rev-vdW-DF2//r2SCAN+rVV10 predicts that the reaction HCl(g) → Cl(surface) + 1/2 H2(g) on Cl-covered TiN(100) at a coverage of 2.8 Cl atoms/nm², starting from the clean surface (0.71 nm^2 surface supercell) (remark: not checked against measurements) has a mean energy change of the reaction on going from zero to this coverage of -1.55 eV.

rev-vdW-DF2//r2SCAN+rVV10 predicts that the reaction HF(g) → HF(surface, split or whole) on α-quartz SiO2(0001) with 9.7 geminal silanols per nm², after adsorbing 5.6 HF per nm² (1.44 nm² cell) (remark: not checked against measurements) has a mean energy change of the reaction on going from zero to this coverage of -0.64 eV and a mean energy change of the reaction on going from 4.2 nm⁻² to this coverage of -0.49 eV.

r2SCAN+rVV10 gives the reaction Br(g) → Br(surface) on Br-covered NiAl(110) at a coverage of 13.0 Br atoms/nm², starting from the clean surface (0.92 nm^2 surface supercell) (remark: this method missed its lab check; a rebuilt layer, which a real surface needn't reach) a mean energy change of the reaction on going from zero to this coverage of -2.81 eV.

rev-vdW-DF2//r2SCAN+rVV10 gives the reaction Cl(g) → Cl(surface) on initially bare InP(110), after adsorbing 8.2 Cl per nm² (1.47 nm² cell) (remark: r2SCAN+rVV10 missed its lab check on metals; a rebuilt layer, which a real surface needn't reach) a mean energy change of the reaction on going from zero to this coverage of -3.04 eV.